Computed values

Compound, Space group, Case, Theory, Remark, Result, expt.
Bi3InS6, P21/m, "(010) face, 6.0 Å film", LDA, -, ionization potential (IP) 5.69 eV, -
CaMg3, P63/mmc, "(10-11) face, 7.9 Å film", HISS, -, density of states N(E) averaged over approximately E_F ± 0.2 eV 0.627 states/eV per atom, -
VIr3, Pm-3m, "Ru_Ir, 1 in 24", PBEsol, -, density of states N(E) averaged over approximately E_F ± 0.4 eV 0.658 states/eV per atom, -
MgYAu2Zn2, P-3m1, "(11-20) face, 4.4 Å film", HSE06, -, calculated band-gap energy 0.00 eV, -
Hf5RuRh4, P4/mmm, "(110) face, 4.6 Å film", r²SCAN, -, surface energy 1.71 J/m2, -
orthorhombic magnesium silicon nitride, -, "Se_N (site 2 of 2), 3.12% Se", HSE06, doubtful: the result may have an error that comes from the set-up or the analysis, average distance from the dopant site to its 2 nearest neighbors 2.323 angstrom, -
In2Ga2P3Sb, P1, -, HSE06, -, calculated maximum gap around the Fermi energy 0.479 eV; calculated electronic gap between occupied and empty levels 0.479 eV, -
Ta2Si, Pnma, "(100) surface, 16.8 Å film", PBEsol, -, calculated band-gap energy 0.00 eV, "bulk Ta2Si (I4/mcm): band gap = 0 eV (metallic, no gap)"